Simulation summary

polar orthorhombic (Pca21) ZrO2 with Nd on 12.5% of the cation sites and compensating vacancies on 3.12% of the O sites, stress-free, one quasi-random Zr28Nd4O62 cell | r²SCAN+rVV10 (remark: not checked against measurements; the polar phase is strongly distorted) | mean optical dielectric constant 4.93